{"formula": "IrCo2Pt", "sg": "C2/m", "xc": "PBE", "magnetic moment [μB/atom]": 1.07}
{"formula": "Na4SnS4", "sg": "P-42_1c", "case": "under uniaxial strain of +2% in the [110] direction", "xc": "PBE", "volume [Å³/atom]": 24.8}
{"formula": "AlN", "sg": "P6_3/mmc", "case": "initial structure: NiAs type", "xc": "PBEsol", "transverse speed of sound in a polycrystal [km/s]": 6.840, "elastic Debye temperature [K]": 1104, "expt.": "AlN (wurtzite, P63mc): transverse speed of sound = 6333 m/s, Debye temperature = 1150 K"}
{"formula": "Hf2TiSnS8", "case": "sheet, +0.8% biaxial strain in its plane", "xc": "PBEsol", "mean distance to the nearest neighbour [Å]": 2.478, "height between the outermost atoms [Å]": 3.222, "shortest distance from Ti to its first shell of neighbours [Å]": 2.411, "longest distance from Ti to its first shell of neighbours [Å]": 2.454}
{"formula": "LiP2VSe6", "sg": "C2", "xc": "rev-vdW-DF2", "volume [Å³/atom]": 22.6}
{"formula": "Fe2CoPd", "sg": "R3m", "xc": "PBE", "density of states within about 0.2 eV of the Fermi level [states/eV per atom]": 0.920, "mean Fermi velocity [10⁵ m/s]": 2.769, "spin polarisation near the Fermi level [%]": -65.39, "largest spin moment on one atom [μB]": 2.823}
{"formula": "ordered AlP0.5As0.5", "sg": "R3m", "case": "+0.5% biaxial strain parallel to (0001)", "xc": "r2SCAN", "energy relative to the unstrained cell [meV/atom]": 0.612, "mean in-plane stress, positive in tension [GPa]": 0.932}
{"formula": "Na2AgI3", "sg": "P-3m1", "case": "+1.6% biaxial strain parallel to (0001)", "xc": "PBEsol", "theoretical smallest direct gap [eV]": 2.353}
{"formula": "KScHf2O6", "sg": "P4/mmm", "xc": "r2SCAN", "formation energy [eV/atom]": -3.30}
{"formula": "IrAl", "sg": "Pnma", "case": "constrained to the IrSi lattice", "xc": "LAK", "density of states within about 0.2 eV of the Fermi level [states/eV per atom]": 0.418}
{"formula": "Cd3ZnS4", "sg": "P-43m", "case": "+4.5% shear strain between [001] and [110]", "xc": "PBEsol", "remark": "doubtful", "static dielectric constant": 9.8}
{"formula": "SnSSe", "sg": "Cc", "xc": "PBE+D3(BJ)", "remark": "without LO-TO splitting", "highest zone-center phonon [cm-1]": 328}
{"formula": "Bi2SbS3", "sg": "P-3m1", "xc": "PET-OMat-S (machine-learned potential)", "volume [Å³/atom]": 24.7}
{"formula": "Co4GeSi3", "sg": "R3", "xc": "r2SCAN", "theoretical band gap [eV]": 0.00}
{"formula": "SnGeSiSe6", "sg": "P2", "xc": "SevenNet-0 (machine-learned potential)", "lowest optical phonon at the zone centre (negative if imaginary) [cm⁻¹]": -40.10}
{"formula": "anhydrite (CaSO4)", "case": "+0.5% biaxial strain parallel to (100)", "xc": "PBEsol", "remark": "doubtful", "hole mass (harmonic mean over directions) [m_e]": 3.550}